Co at the Σ13 symmetric tilt grain boundary of hcp Ru with boundary plane (31-40) and tilt axis [0001], 1 solute atom per 0.83 nm² by r2SCAN (remark: not checked against measurements; the host has moments that may be an artifact) -> free-surface segregation energy from a substitutional site in bulk Ru (negative if bound) (solute left where the cleavage finds it) -0.71 eV